Crystal & Symmetry & Theory & Result & experiment \\
\hline
AgInS$_{2}$ & R$\bar{3}$m & r2SCAN+rVV10 & net moment 0.0 μB per atom & - \\
YMnO$_{3}$ & P2$_{1}$/m & r2SCAN & net moment 0.0 μB per atom & YMnO3 (hexagonal, P63cm): saturation moment per atom = 0.04 μB (in a saturating field, average per Mn over oxygen-deficient strained film on Al2O3 with coexisting ferromagnetic and antiferromagnetic regions, SQUID magnetometry) \\
PtAuSe$_{3}$ & P2/m & r2SCAN+rVV10 & volume 25 Å³ per atom & - \\
CuP2O6 & C2/c & r2SCAN & energy of formation -2.0 eV per atom & - \\
BaPdF4 & I4/mcm & HSE06 & calculated band gap 3.8 eV & - \\
RbGdZnSe$_{3}$ & Cmcm & r2SCAN+rVV10 & volume 28 Å³ per atom & - \\
Pd(BF$_{4}$)F & P4/n & r2SCAN & volume 12 Å³ per atom & - \\
zircon-type ScAsO4 & I41/amd & HSE06 & calculated least direct gap 6.00 eV & - \\